Calculated properties

Calculations on a pair made of the O vacancy and a La-for-Hf substitution in zircon-type HfSiO4 (charge +1, atom: O with 2 Si at 1.66 to 1.75 Å and 1 Hf at 2.30 Å, 4.2 Å from the defect) with r2SCAN yield a ground-state Bader charge of O of -1.61 e and a Δq_Bader(O) relative to the pristine bulk of -0.13 e.
Calculations on a surface O atom (bonded to H and 2 Zn; donating an H bond to O; 0.2 Å above the adsorbate-free surface's top heavy atom; one of 2 alike) beside the adsorbed product of the step O-InMe(dmp)* + H2O → O-In(OH)(dmp)* + CH4 (earlier: InMe2(dmp) binds at O-H and loses Me as CH4; dmp = 3-dimethylaminopropyl) on ZnO(0001) (wurtzite, hydroxylated, 5.6 bridging OH/nm²) (coverage 0.92 per nm²) with r²SCAN on r²SCAN+rVV10 geometries (remark: the slab has an unscreened polarization field; the product may have lower forms) yield a Bader charge on O in the ground state of -1.30 e, a final-state Bader charge of O, including the core-hole charge of -0.81 e and a max–min spread in initial-state O 1s chemical shifts among like atoms of 0.21 eV.
With r2SCAN, we obtain for a pair made of a Ta-for-Zr substitution and a Ga-for-Zr substitution in m-ZrO2 (charge 0) a Bader effective charge of an individual O atom at a distance of 1.0 Å from the defect center of -1.27 e, a Bader effective charge of an individual O atom at a distance of 1.6 Å from the defect center of -1.27 e, a Bader charge of one O atom 2.5 Å from the defect center (lower value of the 2 types at that distance) of -1.34 e, an O QTAIM charge (single atom, 2.5 Å from the defect centre, higher-valued of 2 site types there) of -1.26 e, a Bader effective charge of an individual O atom at a distance of 2.7 Å from the defect center of -1.35 e and a Bader effective charge of an individual O atom at a distance of 2.9 Å from the defect center of -1.34 e.
Calculations on an O atom (in a molecule with no bond to the surface; bonded to H and C; accepting an H bond from N, donating an H bond to N) of intact adsorbed tBuCOOH on β-Si3N4(0001) with 6.0 NH2 and 6.0 NH per nm² (coverage 0.67 per nm²) with r²SCAN on r²SCAN+rVV10 geometries yield a Bader charge on O in the ground state of -1.25 e, a final-state Bader charge of O, including the core-hole charge of -0.73 e and an increase in the adsorbate's Bader electron population with the core hole (an overestimate of the charge transfer) of 0.15.
With r²SCAN on r²SCAN+rVV10 geometries, we obtain for a surface O atom (bonded to Si, and to Y of the adsorbate; 0.3 Å below the adsorbate-free surface's top heavy atom) beside the adsorbed product of the step O-Y(C5H5)2* + O3 → O-Y(C5H5)(C5H5O3)* (earlier: YCp3 binds at O-H and loses Cp as CpH) on (101) surface of α-cristobalite SiO2 with a single-silanol density of 4.9 nm⁻² (coverage 0.61 per nm²) (remark: the product may have lower forms) a Bader charge on O in the ground state of -1.55 e and a final-state Bader charge of O, including the core-hole charge of -0.87 e.
With r²SCAN on r²SCAN+rVV10 geometries, we obtain for a surface O atom (bonded to 2 H and Ga; donating 2 H bonds to O; 0.5 Å below the adsorbate-free surface's top heavy atom) beside the adsorbed product of the step O-GaMe2* → O-Ga(CH2)* + CH4 (earlier: GaMe3 binds at O-H and loses Me as CH4) on hydroxyl-covered β-Ga2O3(010) slab with 5.8 terminal and 5.8 bridging OH per nm² of surface (coverage 0.73 per nm²) (remark: the product may have lower forms) a Bader charge on O in the ground state of -1.35 e and a final-state Bader charge of O, including the core-hole charge of -0.86 e.
With r2SCAN, we obtain for a pair made of the Hf vacancy and a Ta-for-Hf substitution in HfZrO4 [Pc] (polar orthorhombic phase, Hf and Zr in alternate (001) planes, charge -3, atom: O with 2 Zr at 2.05 to 2.10 Å and 1 Hf at 2.12 Å, 2.3 Å from the defect) a ground-state Bader charge of O of -1.25 e and a Δq_Bader(O) relative to the pristine bulk of 0.09 e.
With r2SCAN, we obtain for a pair made of an interstitial Cu atom and a Sc-for-Hf substitution in monoclinic HfO2 (charge +2, atom: O with 1 Cu at 1.82 Å, 2 Hf at 2.16 to 2.22 Å and 1 Sc at 2.23 Å, 1.8 Å from the defect) a ground-state Bader charge of O of -1.16 e and a Δq_Bader(O) relative to the pristine bulk of 0.14 e.
Calculations on an O atom (bonded to C and Si, and to Cu of the surface) of intact adsorbed Si(OEt)4 on adsorbate-free Cu (111) facet (coverage 0.67 per nm²) with r²SCAN on r²SCAN+rVV10 geometries yield a Bader charge on O in the ground state of -1.40 e, a final-state Bader charge of O, including the core-hole charge of -0.82 e and an increase in the adsorbate's Bader electron population with the core hole (an overestimate of the charge transfer) of 0.30.
Calculations on a pair made of an interstitial H atom and an Al-for-La substitution in A-type La2O3 (charge -1) with r2SCAN yield a Bader effective charge of an individual O atom at a distance of 0.7 Å from the defect center of -1.52 e, a Bader effective charge of an individual La atom at a distance of 2.0 Å from the defect center of 2.06 e, an average partial charge from Bader analysis of 2 lanthanum atoms 2.5 Å away from the defect center of 2.08 e, a Bader effective charge of an individual O atom at a distance of 2.6 Å from the defect center of -1.49 e, a Bader effective charge of an individual O atom at a distance of 2.7 Å from the defect center of -1.36 e and a Bader effective charge of an individual O atom at a distance of 2.8 Å from the defect center of -1.36 e.
With r²SCAN on r²SCAN+rVV10 geometries, we obtain for a surface O atom (bonded to H and Ge, and to Hf of the adsorbate; 0.1 Å above the adsorbate-free surface's top heavy atom) beside reacted HfCl4 (split into Cl3HHfO (with OH from the slab, on O) and Cl (on Ge)) on Ge(100)-(2×1), with one OH and one H on each dimer, and every OH on the same side of the row (coverage 0.78 per nm²) (remark: other products may be lower) a Bader charge on O in the ground state of -1.32 e and a final-state Bader charge of O, including the core-hole charge of -0.86 e.
With r²SCAN on r²SCAN+rVV10 geometries, we obtain for a surface O atom (bonded to 2 Al, and to W of the adsorbate; 0.2 Å above the adsorbate-free surface's top heavy atom) beside reacted WOCl4 (split into Cl2OW (on Al and O) and 2 × Cl (on Al)) on bare α-Al2O3(0001) (coverage 0.73 per nm²) (remark: other products may be lower) a Bader charge on O in the ground state of -1.50 e and a final-state Bader charge of O, including the core-hole charge of -0.91 e.